Computed values

rev-vdW-DF2 predicts that cleavage of SiH2I2* into SiH2I* + I* on a Mo3Si(110) slab terminated by Si and pre-covered by 3.7 N(CH3)2 per nm² (1.35 nm² cell) (remark: the layer rearranges into a higher form than its reference, and a lower one may exist; the search may have missed a lower arrangement of the layer) has a transition-state Si–I bond length for the bond being broken of 3.11 Å, a magnitude of the imaginary frequency at the transition state in the rigid-slab approximation of 32 cm⁻¹, a net adsorbate charge at the transition state from Bader analysis of -0.72 e and a zero-point vibrational energy correction to the forward reaction barrier of -0.01 eV.
r2SCAN+rVV10 gives lanthanum-doped tetragonal HfO2 (space group P42/nmc) with La on 6.25% of its cation sites and compensating vacancies on 1.56% of its O sites (clamped to the polar phase's (001) plane at 0% biaxial strain, in its own lowest orientation, one quasi-random Hf30La2O63 cell) (remark: the tetragonal cell is distorted, and is tetragonal only on average) a mean BEC of La of 4.24 e, a mean BEC of Hf of 5.19 e and a mean BEC of O of -2.61 e.
RPBE//rev-vdW-DF2 gives the reaction MoO2(acac)2* → MoO2(acac)* + acac* on Mo(110) precovered with 9.1 CO per nm² (1.75 nm² cell, acac: acetylacetonate) (remark: DFT didn't follow the whole path; the reactant is unbound in this method, so this means little) an Ea from the adsorbed reactant of 1.67 eV.
r2SCAN ΔSCF on r2SCAN+rVV10 geometries predicts that a surface Ga atom (bonded to 3 As, and to O of the adsorbate; 0.4 Å below the adsorbate-free surface's top heavy atom; one of 2 alike) beside intact adsorbed O3 on bare GaAs(110) (coverage 0.74 per nm²) (remark: its lab check passed, but had no case like this; its calibration, in a metal, may not carry over; at best metastable, as a reacted form is lower; a bond of the surface opens) has a Ga 2p3/2 binding energy (referenced to the vacuum level of the adsorbate-free surface, calibrated to one measured line) of 1122.09 eV.
HSE06 on r2SCAN geometries gives a Zn atom (bonded to 6 O; to 5 O without the defect; 2.17 Å from the defect) at interstitial H (charge -1; as a hydroxyl; nearest metals Zn at 2.2 Å, In at 2.4 Å, In at 2.6 Å, In at 2.8 Å and Ga at 3.3 Å) in amorphous multicomponent oxide with In, Ga and Zn cations in a mole ratio of 2:3:1 (remark: such values missed their lab check; a learned potential made the glass; metals trap two of the electrons, and in HSE06 such forms are almost never as stable as charge +1) a ⁶⁷Zn quadrupole coupling C_Q (eQV_zz/h) of 4.0 MHz.
r2SCAN predicts that an O atom (bonded to 4 In at 2.15 to 2.24 Å) in amorphous multicomponent oxide with In, Ga and Zn cations in a mole ratio of 10:1:1 (defect-free, quenched sample 7) (remark: such values missed their lab check; a learned potential made the glass) has a ¹⁷O NMR quadrupolar coupling parameter C_Q of 1.43 MHz and a quadrupole asymmetry parameter η of 0.64.
LAK ΔSCF on r2SCAN geometries gives an O atom (neighbours Zn at 1.91 Å (which has 4 O), In at 2.08 Å (5 O), Zn at 2.21 Å (4 O), In at 2.25 Å (6 O); 2.56 Å from the defect) at an O vacancy holding one H (charge -1; as H on metal; the missing O was bonded to 3 In and 1 Zn; nearest metals In at 1.6 Å, In at 2.0 Å, Zn at 2.1 Å, In at 2.7 Å and In at 3.4 Å) in amorphous In-Ga-Zn oxide (In:Ga:Zn = 5:1:3) (remark: not checked against measurements; a learned potential made the glass; it may ionize in a larger cell; metals trap two of the electrons, and in HSE06 such forms are almost never as stable as charge +1; without the cell's charged background, about 0.2 eV higher per unit of positive charge) a XPS chemical shift ΔEb of the O 1s level relative to its mean in the defect-free film of -0.28 eV.
LAK on r2SCAN geometries gives a Zn atom (bonded to 4 O; to 3 O without the defect; 2.50 Å from the defect) at interstitial H (charge +1; as a hydroxyl; nearest metals Ga at 2.4 Å, Zn at 2.5 Å, Zn at 2.5 Å, Ga at 2.6 Å and Ga at 2.8 Å) in amorphous Ga-Zn oxide (Ga:Zn = 5:1) (remark: such values missed their lab check; a learned potential made the glass) a ⁶⁷Zn quadrupole coupling C_Q (eQV_zz/h) of 25.5 MHz.
optB88-vdW//rev-vdW-DF2 predicts that cyclo[C(CH3)CH2CH2CHCH] adsorbed on Al-terminated D0₂₃-ZrAl3(110) (remark: the same calculation in rev-vdW-DF2 missed its lab check) has a formation energy with CH4(g) and H2(g) as reference states of 4.65 eV.
DLPNO-CCSD(T)/CBS//B3LYP-D4 plus ωB97M-V/SMD solvation gives aqueous Si–N bond breaking in Si(NH2)F2–NHSiH3 (model cluster for silicon nitride) by the HO2⁻ ion without breaking its O–O bond (3 further explicit waters, etchant at 1 mol/L, associative path) (remark: this method missed its lab check) a ΔGRC relative to isolated reactants (T = 25 °C) of 13.6 kJ mol⁻¹, a G(TS1) − G(separated reactants) for Si–O formation at 25 °C of 35.5 kJ mol⁻¹, a G(first intermediate, adduct) − G(separated reactants) at 25 °C of -21.0 kJ mol⁻¹, a ΔG‡(TS2, H transfer) measured from the separated reactants at 25 °C of -2.9 kJ mol⁻¹, a ΔG(separated reactants → adduct Int2) at 25 °C of -10.1 kJ mol⁻¹ and a Gibbs free energy at 25 °C of the 3rd activated complex (Si-O bond making plus 2 hydrogen transfers) minus that of the isolated reactants of 22.1 kJ mol⁻¹.
PBEsol predicts that Gd-substituted polar orthorhombic HfO2 with Gd on 6.25% of cation sites and 1.56% of the O sites vacant to compensate it ((001) film at -1% biaxial strain, one quasi-random Hf30Gd2O63 cell, uniform polarization reversal with oxygen crossing the cation planes, through Pbcm) (remark: the same calculation in r2SCAN+rVV10 missed its lab check; real films switch at far lower fields) has a forward intrinsic coercive field (maximum-slope estimate from the switching path) of 19.5 MV/cm and an intrinsic Ec from the steepest slope of the path (backward) of 18.9 MV/cm.
HSE06 on r2SCAN+rVV10 geometries predicts that wurtzite AlN with Mg on 8.33% of the cation sites and Zr on 8.33% of the cation sites ((0001) film at -2% biaxial strain, one quasi-random Al40Mg4Zr4N48 cell, uniform polarization reversal through the layered hexagonal structure) (remark: not checked against measurements) has a polarization switching barrier of 465.8 meV per formula unit.
r2SCAN predicts that vacancy-mediated Cd diffusion in hexagonal molybdenum carbide MoC (space group P-6m2, no. 187) (on C's site, paired with a vacancy of C) (remark: not checked against measurements; an upper bound; activation energies built on it missed their lab check) has an in-plane migration barrier, (001) plane of 2.62 eV, an upper bound on the barrier to 3D long-range migration, Em of 4.34 eV and a highest saddle-point energy for solute jumps, relative to the most stable solute–vacancy pair of 1.60 eV.
harmonic transition-state theory on r2SCAN+rVV10//rev-vdW-DF2 gives CH3CH2OH(ads) → CH3CH2O(ads) + H(ads) on chd-precovered (1.9 nm⁻²) Ru(0001) (1.59 nm² cell, chd: 1,3-cyclohexadiene) (remark: the same calculation in rev-vdW-DF2 missed its lab check on clean surfaces' barriers) a log₁₀ of the forward rate constant kf (s⁻¹) at 200 °C of 8.6, a log₁₀ of the forward rate constant kf (s⁻¹) at 300 °C of 9.4, a log₁₀ of the forward rate constant kf (s⁻¹) at 400 °C of 9.9 and a 300 °C reverse rate constant per site at unit coverages, log10(k/s⁻¹) of 0.7.
HISS predicts that C on Si's site with added H near the interface of nitrided SiO2 on 4H-SiC(11-20) (2.3 Å into the 4H-SiC from interface 1) (remark: one site in one model; shallow levels aren't counted; the passivant doesn't stay bonded at the defect) has a lowest-formation-energy charge state with the Fermi level at the valence band edge of 4H-SiC of 1 e and a stable charge state for EF at the 4H-SiC conduction band minimum of -1 e.
r2SCAN+rVV10 predicts that HCl-loaded (1.0 per nm²) GaN(10-10) with one OH bound to each top Ga and one H bound to each top N (0.99 nm² cell) (remark: a rebuilt layer, which a real surface needn't reach; from a provisional projection) has an ICOHP(H-N), mean for added H bonded to 1 N of -8.80 eV and a mean H-N bond order (ICOBI) for added H bonded to 1 N of 0.89.